formula & symmetry & case & method & remark & ionization energy [eV] \\
\hline
InSe3 & P1 & sheet, 1 layer & r2SCAN+D3(BJ) & doubtful & 5.29 \\